Calculated properties

- a-GaZnO (Ga:Zn = 1:2), O atom (bonded to 2 Ga and 1 Zn at 1.85 to 1.95 Å), defect-free, melt-quenched sample 7: LAK on r2SCAN geometries (remark: such values missed their lab check; a learned potential made the glass) ¹⁷O NMR quadrupolar coupling parameter C_Q 5.56 MHz
- α-cristobalite SiO2(101) with 4.9 single silanols per nm², reaction O-AlMeCl* + H → O-AlCl(CH2)* + H2 (hydrogen abstraction by a radical; following O-H* + AlMe2Cl → O-AlMeCl* + CH4; the grafted Al is bonded to one O and one OH of the surface), 1.63 nm² cell: r2SCAN+rVV10 highest occupied orbital energy E_HOMO of the reacted slab (vacuum level at zero, any gaseous product desorbed) -6.10 eV, post-reaction slab LUMO (vs. vacuum, any volatile product removed) -2.95 eV, reaction-induced change in the cell's outward surface dipole, with any gaseous byproduct removed, relative to the surface before the step 0.00 e Å
- the reaction RhCl(CO)2* → Rh(CO)2* + Cl* on Si-terminated MnP-type RhSi(011) (axes b < a < c) precovered with 12.6 Si per nm², 1.58 nm² cell: harmonic transition-state theory on r2SCAN+rVV10//rev-vdW-DF2 (remark: the same calculation in rev-vdW-DF2 missed its lab check on clean surfaces' barriers; the saddle has no imaginary mode on a rigid slab; the search may have missed a lower arrangement of the layer; the saddle is mainly another motion than the bond's breaking; may be too fast, as any rise to the separated fragments isn't counted) log10 γ at 300 °C, γ = reaction probability per gas-surface collision 0.0
- cubic In2O3, P substitutional on O (PO), net charge +3, off-centre P in the optimised geometry, akin to an interstitial with an adjacent vacancy: HSE06 P self-force constant along the softest principal axis 18.1 eV/Å², intermediate principal on-site spring constant k_mid of phosphorus 27.0 eV/Å², P self-force constant along the stiffest principal axis 34.7 eV/Å²